Simulation summary

NaAcPo2 [R-3m]; GGA-PBEsol; average electron effective mass 0.39 m_e
AgBC4P4 [P-43m]; LDA; average electron effective mass 1.87 m_e
Ag4SiGeS6 [Cm]; r²SCAN; average electron effective mass 0.23 m_e
In3Al3SeSTe4 [Cm]; r2SCAN+D3(BJ); average electron effective mass 0.44 m_e
Zr4Pd4In2BiSb [I-4]; GGA-PBEsol (remark: doubtful); average electron effective mass 0.51 m_e
Sc2GaAlO6 [R-3]; r²SCAN (remark: doubtful); average electron effective mass 5.12 m_e
InGa3AlP3As2 [C222]; SG4; average electron effective mass 0.09 m_e
Sr2CaMgCl8 [Immm]; GGA-PBEsol; average electron effective mass 0.54 m_e
Mg2Hg2Te3Se [Pm]; GLLB-SC; average electron effective mass 0.12 m_e
RbPtO6I [P312]; GGA-PBEsol (remark: doubtful); average electron effective mass 1.18 m_e
CdI2 (cadmium iodide) [P-3m1], isolated sheet, 2 layers; r2SCAN+D3(BJ); average electron effective mass 0.46 m_e
KNaC2 [Pnma]; r²SCAN; average electron effective mass 1.35 m_e
NaMg2AlS4 [I-42m]; GGA-PBEsol; average electron effective mass 0.27 m_e
GaSiO3 [P-31m]; HSE; average electron effective mass 0.38 m_e
ScAl5N6 [P31m]; r2SCAN+D3(BJ); average electron effective mass 1.03 m_e
MgTiNi2Bi2 [I-42d]; GGA-PBEsol (remark: doubtful: the gap is so narrow that the bands may be inverted); average electron effective mass 0.72 m_e
Cs2Li2CdHgSe4 [C222]; HSE12s; average electron effective mass 0.21 m_e
HfMo2O8 [P-3m1], sheet, 1 layer; MS0; average electron effective mass 0.70 m_e
USOCl2 [R3m]; r2SCAN+D3(BJ) (remark: doubtful); average electron effective mass 6.92 m_e
Na2ReI6 [P-31m]; LDA (remark: not the ground state); average electron effective mass 0.83 m_e
BiSbSeTe2 [Cm]; HSE06+D3(BJ); average electron effective mass 0.10 m_e
Ba2SrNb2O8 [R-3m]; r²SCAN; average electron effective mass 0.45 m_e
BaSr2CaSb2O [I4mm]; HLE16; average electron effective mass 0.37 m_e
InSbSSe2 [P3m1], isolated sheet, 2 layers; HLE17; average electron effective mass 0.23 m_e
Fr2Ni3Te4 [Fmmm]; HSE; average electron effective mass 0.59 m_e
MgHgS2 [Cm]; GGA-PBEsol; average electron effective mass 0.16 m_e
In3Al2N2P3 [Imm2]; r²SCAN; average electron effective mass 0.15 m_e
Ga4SeS3Te2 [Cm]; r²SCAN (remark: doubtful); average electron effective mass 0.41 m_e
MgTeMoO6 [P21212], isolated sheet, 1 layer; EV93; average electron effective mass 1.21 m_e
Nb4Co4SiGe3 [P-43m]; GGA-PBEsol; average electron effective mass 0.23 m_e
K3Cl2I [P-3m1]; HLE16; average electron effective mass 0.53 m_e
YZnPS [R-3m]; rev-vdW-DF2; average electron effective mass 0.17 m_e